[r2SCAN meta-GGA] As1 C2 Sb1 Sc4 in P-6m2: lattice constant a = 3.428 Å, lattice constant c = 13.59 Å, density = 4.810 g/cm³, mean distance to the nearest neighbour = 2.472 Å, shortest distance from As to its first shell of neighbours = 2.789 Å, longest distance from As to its first shell of neighbours = 2.789 Å
[HSE06 hybrid DFT] Sc4As2Se3 in C2/m, +1.5% uniaxial strain along [010]: theoretical smallest direct gap = 1.096 eV, energy relative to the unstrained cell = 1.646 meV/atom, uniaxial stress, positive in tension = 1.554 GPa